## a-In–Ga–Zn–O with cation ratio In:Ga:Zn = 5:1:3, O atom (of those within 4 Å) whose 1s level changes most at an O vacancy holding one H (charge +1)
r2SCAN results
remark: such values missed their lab check; a learned potential made the glass; some sites aren't minima in HSE06; some sites include a lasting rearrangement of the glass
absolute value of C_Q(¹⁷O), averaged over 18 sites: 3.34 MHz
smallest absolute ¹⁷O quadrupole coupling constant C_Q among 18 sites: 1.27 MHz
highest absolute value of C_Q(¹⁷O) across 18 sites: 5.65 MHz
1σ dispersion in the magnitude of C_Q (e²qQ/h) for ¹⁷O over 18 sites: 1.33 MHz
average absolute ¹⁷O quadrupole coupling constant C_Q for the 4 sites where O is bonded to 3 In and 1 Zn: 2.13 MHz

## amorphous Ga-Zn oxide (Ga:Zn = 2:1), O atom (of those within 4 Å) whose 1s level changes most at an O vacancy holding two H (charge 0)
LAK on r2SCAN geometries results
remark: such values missed their lab check; a learned potential made the glass
absolute value of C_Q(¹⁷O), averaged over 8 sites: 3.67 MHz
smallest absolute ¹⁷O quadrupole coupling constant C_Q among 8 sites: 2.02 MHz
highest absolute value of C_Q(¹⁷O) across 8 sites: 5.75 MHz
1σ dispersion in the magnitude of C_Q (e²qQ/h) for ¹⁷O over 8 sites: 1.42 MHz

## amorphous In-Ga mixed oxide with a molar In-to-Ga ratio of 1:5, O atom (of those within 4 Å) whose 1s level changes most at an O vacancy holding one H (charge -1; with two electrons trapped on metals)
LAK on r2SCAN geometries results
remark: such values missed their lab check; a learned potential made the glass; some sites may ionize in a larger cell; some sites aren't minima in HSE06; some sites include a lasting rearrangement of the glass; most sites are probably less stable than at charge +1
absolute value of C_Q(¹⁷O), averaged over 29 sites: 4.57 MHz
smallest absolute ¹⁷O quadrupole coupling constant C_Q among 29 sites: 2.63 MHz
highest absolute value of C_Q(¹⁷O) across 29 sites: 6.23 MHz
1σ dispersion in the magnitude of C_Q (e²qQ/h) for ¹⁷O over 29 sites: 1.00 MHz
mean magnitude of the nuclear quadrupole coupling constant C_Q of ¹⁷O over the 12 sites bonded to 3 Ga: 4.99 MHz
average absolute ¹⁷O quadrupole coupling constant C_Q for the 10 sites where O is bonded to 1 In and 2 Ga: 4.68 MHz

## amorphous In-Zn mixed oxide with a molar In-to-Zn ratio of 5:1, O atom (of those within 4 Å) whose 1s level changes most at an O vacancy (charge +2)
r2SCAN results
remark: such values missed their lab check; a learned potential made the glass; some sites aren't minima in HSE06; some sites include a lasting rearrangement of the glass
average absolute ¹⁷O quadrupole coupling constant C_Q for the 8 sites where O is bonded to 3 In and 1 Zn: 2.54 MHz
mean magnitude of the nuclear quadrupole coupling constant C_Q of ¹⁷O over the 13 sites bonded to 4 In: 2.64 MHz